Simulation summary

formula, symmetry, case, method, result, measured
SnGeSe4, -, sheet, r²SCAN, electron affinity (EA) 5.6 eV, -
Mg3SeTe2, #186, -, GGA-PBE, frequency of the lowest Γ-point optical mode (negative values denote imaginary frequencies) 23.87 cm-1; mean clamped-ion dielectric constant 5.278, -
ordered Ga0.5Al0.5Sb, #8, -, GGA-PBE, calculated energy band gap 0.8 eV, -
rhombohedral bismuth ferrite, -, pressurized to 5 GPa, LDA+U, largest local spin magnetic moment μ_spin 4.217 μB, BiFeO3 (R3c) at ambient pressure: ordered moment = 3.75 μB (for Fe)
cobalt(II) bromide (CoBr2), #164, "spin-polarized, FM", LDA (VWN), largest local spin magnetic moment μ_spin 2.392 μB, "CoBr2 (hexagonal, P-3m1): ordered moment = 2.8 μB (for Co, neutron diffraction)"
ordered Hf0.125Zr0.75Ti0.125N, #10, -, r2SCAN+rVV10, calculated energy band gap 0.0 eV, -
TaNb2CN2, P-6m2, "+4.5% biaxial strain in the (0001) plane, other dimensions held", GGA-PBEsol, average nearest-neighbor distance ⟨dNN⟩ 2.266 Å; shortest bond length from N to its first coordination sphere 2.256 Å; longest N–X distance (X = first-shell neighbor) 2.328 Å, -
Sn3Se5Te, -, "sheet, on the lattice of Mo3Se5Te", r²SCAN, average nearest-neighbor distance ⟨dNN⟩ 2.615 Å; geometric thickness (center to center of the outermost atoms) 7.310 Å; average distance from the Sn site to its 6 nearest neighbors 2.942 Å, -